Calculated properties

crystal & case & theory & remark & result \\
\hline
bare Ru(0001) slab & Cl atom (bonded to 3 Ru of the surface) of the adsorbed product of the step TiCl4 → TiCl3* + Cl*, adsorption density 0.99 nm⁻² & r2SCAN ΔSCF on r2SCAN+rVV10 geometries & its lab check passed, but had no case like this; the product may have lower forms & core-level Cl 2p3/2 binding energy (from the Fermi level, calibrated to one measured line) 198.92 eV \\
amorphous SiO2 with 4.1 OH per nm² & etch step (*O)3SiF + COF2(g) → (*O)2SiF2 + *OCOF (COF2 breaking the Si-O back bond), at the Si that starts bonded to F at 1.58, O at 1.60, O at 1.61 and O at 1.63 Å, whose 1.63 Å bond breaks, 1.45 nm² cell & r2SCAN+rVV10 & one patch of a glass that a learned potential made; one site of one small amorphous model; the reference surface relaxed to a lower form; the surface is metastable, as it has a lower form; charges from the smooth valence density & Bader charge of the reacting O atom at the transition state -1.41 e; Bader charge of the reacting Si atom at the transition state 3.28 e; Bader charge of the reacting C atom at the transition state 2.24 e; Bader charge of the reacting F atom at the transition state -0.67 e \\
Ti(C2H5)Br3* ⟶ Ti(C2H4)Br3* + H* at the Al-terminated (110) facet of γ-phase TiAl & - & optB88-vdW//rev-vdW-DF2 & this method puts whole depositions too far uphill & reaction energy (each species adsorbed separately) 0.08 eV \\
amorphous In-Ga-Zn oxide (In:Ga:Zn = 1:1:2) & Ga atom (bonded to 4 O; 3.68 Å from the defect) at interstitial H (charge -1; as a hydroxyl; nearest metals Zn at 2.3 Å, Zn at 2.4 Å, In at 2.5 Å, Zn at 2.8 Å and Zn at 3.1 Å) & LAK on r2SCAN geometries & such values missed their lab check; a learned potential made the glass; metals trap two of the electrons, and in HSE06 such forms are almost never as stable as charge +1 & quadrupole coupling C_Q of ⁷¹Ga 18.4 MHz \\